{"formula": "Sr2TiSnO6", "sg": "No. 87", "xc": "DFT (PBEsol)", "lattice constant a [Å]": 5.585, "lattice constant c [Å]": 8.030, "density [g/cm³]": 5.806, "mean distance to the nearest neighbour [Å]": 2.092, "mean distance from Sr to its 12 nearest neighbours [Å]": 2.815}
{"formula": "Ti2NbCN2", "sg": "P3m1", "case": "Se substituting for C, 1 in 4", "xc": "DFT (PBE)", "lattice constant a [Å]": 3.123, "lattice constant c [Å]": 7.660, "mean distance from the doped site to its 6 nearest neighbours [Å]": 2.461, "change in volume per atom [%]": 5.870}
{"formula": "chalcopyrite MgSiAs2", "sg": "I-42d", "case": "Sn substituting for Si, 1 in 8", "xc": "r2SCAN meta-GGA", "lattice constant a [Å]": 5.933, "lattice constant c [Å]": 10.85, "mean distance from the doped site to its 4 nearest neighbours [Å]": 2.594, "change in volume per atom [%]": 2.116}
{"formula": "ordered In0.25Ga0.5Al0.25P", "sg": "No. 8", "xc": "DFT (PBEsol)", "lattice constant a [Å]": 14.58, "lattice constant b [Å]": 3.915, "lattice constant c [Å]": 6.777, "density [g/cm³]": 3.924, "mean distance to the nearest neighbour [Å]": 2.378, "β of the conventional cell [°]": 117.6}
{"formula": "rutile-type zinc fluoride", "case": "zinc-site mercury (Hg_Zn), substituted fraction x = 1/16", "xc": "r2SCAN meta-GGA", "lattice constant a [Å]": 4.739, "lattice constant c [Å]": 3.160, "mean distance from the doped site to its 6 nearest neighbours [Å]": 2.261, "change in volume per atom [%]": 2.525}
{"formula": "In3GaP4", "sg": "P-43m", "xc": "DFT (PBEsol)", "lattice constant a [Å]": 5.767}
{"formula": "MgPb", "sg": "R-3m", "xc": "DFT (PBE)", "lattice constant a [Å]": 3.563, "lattice constant c [Å]": 14.70, "density [g/cm³]": 7.136, "mean distance to the nearest neighbour [Å]": 3.199, "shortest distance between two atoms [Å]": 3.199}
{"formula": "Sc2O3", "sg": "P-3m1", "xc": "r2SCAN meta-GGA", "lattice constant a [Å]": 3.376, "lattice constant c [Å]": 5.613, "density [g/cm³]": 4.133, "mean distance to the nearest neighbour [Å]": 2.107, "shortest distance between two atoms [Å]": 2.034, "measured": "Sc2O3 (body-centred cubic, Ia-3): density = 3.864 g/cm³"}